Calculated properties

* VCrIrSi (F-43m), (110) surface, 6.2 Å film: DFT (r2SCAN) (remark: doubtful) net magnetization 0.46 Bohr magnetons per atom
* Hf3Zr2TaN6 (P3m1), P substituting for N (site 1 of 6), 16.7% P: DFT (PBEsol) electronic density of states near the Fermi level (within about 0.4 eV) 0.318 states/eV per atom
* Zr2IrP (#2): DFT (r2SCAN) cell parameter a 3.819 Å, cell length b 5.321 Å, lattice constant c 7.595 Å
* TiSiC2 (#115), (100) surface, 14.3 Å thick: MS-PBEl valence band maximum below the vacuum level 4.20 eV
* Pd4Al (#198), (001) surface, 9.9 Å thick: MS-B86bl workfunction 4.45 eV
* K2BaThS4 (#10), thorium-site niobium, 1 in every 4 substituted: r2SCAN+rVV10 energy of substitution 4.48 eV
* Rb2LiTiCl6 (#164): DFT (r2SCAN) cell volume per atom 25.9 Å³ per atom
* Ba4Pb2HfO8 (#139): DFT (PBEsol) heat of formation -2.45 eV atom⁻¹